DFT results

Compound, Space group, Theory, Result
Cs2RbCd2Cl7, I4/mmm, r2SCAN+rVV10, energy above the hull (EAH) 10 meV per atom; cohesive energy per atom 3.11 eV/atom; density 3.73 g/cm3
LiSrPuCl6, P-31c, r2SCAN+rVV10, energy above the hull (EAH) 59 meV per atom; cohesive energy per atom 4.19 eV/atom; density 3.71 g/cm3; formation energy per atom including spin-orbit coupling -2.497 eV/atom